DFT results

Hg3Zn5S7Se (P3m1) | DFT (PBEsol) | elastic constant C13 47.00 GPa | elastic constant C33 129.4 GPa | elastic constant C44 21.00 GPa | Poisson's ratio (Hill average) 0.340 | longitudinal speed of sound in a polycrystal 4.123 km/s | transverse speed of sound in a polycrystal 2.029 km/s
Sc2NiAg (P4/mmm) | HSE06 hybrid DFT | elastic constant C13 77.80 GPa | elastic constant C33 117.1 GPa | elastic constant C44 43.66 GPa | Poisson's ratio (Hill average) 0.324 | longitudinal speed of sound in a polycrystal 4.956 km/s | transverse speed of sound in a polycrystal 2.531 km/s
CsZnSb (R3m) | DFT-LDA | elastic constant C13 6.10 GPa | elastic constant C33 46.98 GPa | elastic constant C44 1.99 GPa | Poisson's ratio (Hill average) 0.341
InAlS3 (R32) | DFT (PBEsol) | elastic constant C13 56.58 GPa | elastic constant C33 143.3 GPa | elastic constant C44 31.61 GPa | Poisson's ratio (Hill average) 0.324 | longitudinal speed of sound in a polycrystal 5.864 km/s | transverse speed of sound in a polycrystal 2.993 km/s